Q: What does r2SCAN give for a suspended (001)-oriented film, 0.57 nm in thickness, of TaP (tantalum monophosphide) (I4_1md, no. 109) (4 atomic layers, unlike faces with the top one Ta-terminated, with 9 N atoms/nm² adsorbed in an ordered layer on the top face, 300 K, current along the less conductive in-plane <100> axis, by projection on atomic spheres)?
A: The G_ads/G_total (ballistic, adsorbed N) is 15.7 %, the relative contribution of atomic layer 1 from the top (tantalum) to the ballistic conductance is 23.7 %, the relative contribution of atomic layer 2 from the top (phosphorus) to the ballistic conductance is 9.8 %, the relative contribution of atomic layer 3 from the top (tantalum) to the ballistic conductance is 32.5 % and the relative contribution of atomic layer 4 from the top (phosphorus) to the ballistic conductance is 18.3 %.

Task: estimate the r2SCAN result for a free-standing 0.65 nm thick (11-20) film of MoP (P-6m2) (4 atomic layers, with 5.6 O atoms/nm² adsorbed in an ordered layer on the top face, 300 K, current along [0001], by projection on atomic spheres) (remark: a lower magnetic state may have been missed; magnetic here, unlike the bulk, perhaps spuriously; functionals differ widely on its moments; very sensitive to the Fermi level; another spin state competes).
Answer: G_ads/G_total (ballistic, adsorbed O) 1.2 %, G_layer/G_total (ballistic, layer 1 from the top, Mo/P) 13.8 %, G_layer/G_total (ballistic, layer 2 from the top, Mo/P) 20.5 %, G_layer/G_total (ballistic, layer 3 from the top, Mo/P) 24.6 % and G_layer/G_total (ballistic, layer 4 from the top, Mo/P) 39.9 %

Q: What does r2SCAN give for a free-standing 1.01 nm thick (110) film of Nb3Al (Pm-3n) (11 atomic layers, both faces Nb-terminated and cut 0.92 Å above the next Al layer, 300 K, current along [001], by projection on atomic spheres) (remark: magnetic here, unlike the bulk, perhaps spuriously; functionals differ widely on its moments; another spin state competes)?
A: The relative contribution of atomic layer 7 from the top (niobium) to the ballistic conductance is 12.3 %, the relative contribution of atomic layer 8 from the top (niobium) to the ballistic conductance is 10.1 %, the relative contribution of atomic layer 9 from the top (niobium) to the ballistic conductance is 11.8 %, the relative contribution of atomic layer 10 from the top (aluminum) to the ballistic conductance is 0.8 % and the relative contribution of atomic layer 11 from the top (niobium) to the ballistic conductance is 14.6 %.

Q: What does r2SCAN give for a suspended (10-10)-oriented film, 0.42 nm in thickness, of Ni-Al compound Ni2Al3 (P-3m1, no. 164) (4 atomic layers, both faces Al-terminated, 300 K, current along [1-210], by projection on atomic spheres) (remark: very sensitive to the Fermi level)?
A: The relative contribution of atomic layer 1 from the top (aluminum) to the ballistic conductance is 12.0 % and the G_layer/G_total (ballistic, layer 2 from the top, Al/Ni) is 38.0 %.

Q: What does r2SCAN give for a suspended (110)-oriented film, 1.91 nm in thickness, of ZrSi2 (zirconium disilicide) (Cmcm, no. 63) (32 atomic layers, both faces Si-terminated and cut 0.37 Å above the next Si layer, 300 K, current along [001], by projection on atomic spheres)?
A: The relative contribution of atomic layer 13 from the top (silicon) to the ballistic conductance is 1.0 %, the relative contribution of atomic layer 14 from the top (silicon) to the ballistic conductance is 1.1 %, the relative contribution of atomic layer 15 from the top (silicon) to the ballistic conductance is 1.0 % and the relative contribution of atomic layer 16 from the top (zirconium) to the ballistic conductance is 5.5 %.

Q: What does r2SCAN give for a suspended (0001)-oriented film, 0.72 nm in thickness, of TaN (tantalum(III) nitride) (P-6m2, no. 187) (5 atomic layers, both faces Ta-terminated, with 6.7 F atoms/nm² adsorbed in an ordered layer on the top face, 300 K, current along [11-20], by projection on atomic spheres) (remark: magnetic here, unlike the bulk, perhaps spuriously; functionals differ widely on its moments; not relaxed again in its lowest spin state; another spin state competes)?
A: The G_ads/G_total (ballistic, adsorbed F) is 0.8 %, the relative contribution of atomic layer 1 from the top (tantalum) to the ballistic conductance is 19.0 %, the relative contribution of atomic layer 2 from the top (nitrogen) to the ballistic conductance is 1.1 %, the relative contribution of atomic layer 3 from the top (tantalum) to the ballistic conductance is 6.9 %, the relative contribution of atomic layer 4 from the top (nitrogen) to the ballistic conductance is 2.6 % and the relative contribution of atomic layer 5 from the top (tantalum) to the ballistic conductance is 69.6 %.

Q: What does r2SCAN give for a free-standing 1.83 nm diameter [110] nanowire of RuAl (Pm-3m) (84 atoms per repeat, as Al42Ru42, 300 K, current along the wire, by projection on atomic spheres) (remark: magnetic here, unlike the bulk, perhaps spuriously; functionals differ widely on its moments; the k-mesh may miscount a channel)?
A: The relative contribution of under-coordinated atoms to the ballistic conductance is 46.0 %.

Q: What does r2SCAN give for a suspended (111)-oriented film, 0.71 nm in thickness, of Ag (metallic silver) (Fm-3m, no. 225) (3 atomic layers, with 6.9 Cl atoms/nm² adsorbed in an ordered layer on the top face, 300 K, current along [10-1], by projection on atomic spheres) (remark: the adsorbed atoms are so close that they probably repel and overlap)?
A: The G_ads/G_total (ballistic, adsorbed Cl) is 16.2 %, the relative contribution of atomic layer 1 from the top to the ballistic conductance is 23.3 %, the relative contribution of atomic layer 2 from the top to the ballistic conductance is 30.2 % and the relative contribution of atomic layer 3 from the top to the ballistic conductance is 30.4 %.

Task: estimate the r2SCAN result for a free-standing 1.32 nm diameter [111] nanowire of CoSi (P213) (98 atoms per repeat, as Co49Si49, 300 K, current along the wire, by projection on atomic spheres) (remark: magnetic here, unlike the bulk, perhaps spuriously; very sensitive to the Fermi level).
Answer: relative contribution of under-coordinated atoms to the ballistic conductance 55.0 %

Q: What does r2SCAN give for a suspended (110)-oriented film, 0.83 nm in thickness, of HfSi2 (hafnium disilicide) (Cmcm, no. 63) (14 atomic layers, both faces Si-terminated and cut 0.38 Å above the next Si layer, 300 K, current along [001], by projection on atomic spheres)?
A: The relative contribution of atomic layer 1 from the top (silicon) to the ballistic conductance is 7.4 %, the relative contribution of atomic layer 2 from the top (silicon) to the ballistic conductance is 5.7 %, the relative contribution of atomic layer 3 from the top (silicon) to the ballistic conductance is 7.3 %, the relative contribution of atomic layer 4 from the top (hafnium) to the ballistic conductance is 12.6 %, the relative contribution of atomic layer 5 from the top (hafnium) to the ballistic conductance is 11.9 % and the relative contribution of atomic layer 6 from the top (silicon) to the ballistic conductance is 3.5 %.

Task: estimate the r2SCAN result for a free-standing 1.18 nm thick (111) film of Mo (Im-3m) (13 atomic layers, with 5.8 F atoms/nm² adsorbed in an ordered layer on the top face, 300 K, current along [10-1], by projection on atomic spheres).
Answer: relative contribution of atomic layer 6 from the top to the ballistic conductance 6.3 %, relative contribution of atomic layer 7 from the top to the ballistic conductance 6.4 %, relative contribution of atomic layer 8 from the top to the ballistic conductance 7.2 %, relative contribution of atomic layer 9 from the top to the ballistic conductance 5.7 %, relative contribution of atomic layer 10 from the top to the ballistic conductance 7.5 % and relative contribution of atomic layer 11 from the top to the ballistic conductance 10.5 %

Q: What does r2SCAN give for a suspended (111)-oriented film, 3.07 nm in thickness, of Al3Sc (scandium trialuminide) (Pm-3m, no. 221) (13 atomic layers, with 3.5 O atoms/nm² adsorbed in an ordered layer on the top face, 300 K, current along [10-1], by projection on atomic spheres)?
A: The G_layer/G_total (ballistic, layer 6 from the top, Al/Sc) is 8.6 %, the G_layer/G_total (ballistic, layer 7 from the top, Al/Sc) is 8.2 %, the G_layer/G_total (ballistic, layer 8 from the top, Al/Sc) is 7.9 %, the G_layer/G_total (ballistic, layer 9 from the top, Al/Sc) is 7.8 %, the G_layer/G_total (ballistic, layer 10 from the top, Al/Sc) is 6.6 % and the G_layer/G_total (ballistic, layer 11 from the top, Al/Sc) is 6.4 %.